{"compound": "clean (111) surface of rhodium", "system": "surface Rh atom (bonded to 9 Rh, and to 2 C and Ru of the adsorbate; 0.3 Å above the adsorbate-free surface's top heavy atom) beside intact adsorbed Ru(EtCp)2, at a coverage of 1.01/nm²", "method": "r2SCAN ΔSCF on r2SCAN+rVV10 geometries", "remark": "its lab check passed, but had no case like this; partly dissociated, with a bond stretched by over 18%", "core-level Rh 3d5/2 binding energy (from the Fermi level, calibrated to one measured line) [eV]": 307.07, "core-level Rh 3d5/2 binding-energy shift (relative to the substrate's own line) [eV]": -0.15, "initial-state part of the Rh 3d5/2 shift (relative to the substrate's own line) [eV]": -0.31, "final-state (screening) part of the Rh 3d5/2 shift (relative to the substrate's own line) [eV]": 0.16}
{"compound": "monoclinic zirconia", "space_group": "P2_1/c", "system": "F_i-Cl_O pair, O site (3 × Zr, 2.05–2.16 Å), q = 0", "method": "DFT-r2SCAN", "Bader charge of Zr (one atom 2.1 Å from the defect's centre) [e]": 2.64, "Bader charge of Zr (one atom 2.3 Å from the defect's centre) [e]": 2.66, "Bader charge of O (one atom 2.4 Å from the defect's centre) [e]": -1.35, "Bader charge of Zr (one atom 2.5 Å from the defect's centre) [e]": 2.60, "Bader charge of O (one atom 2.7 Å from the defect's centre) [e]": -1.30, "Bader charge of O (one atom 2.8 Å from the defect's centre) [e]": -1.28}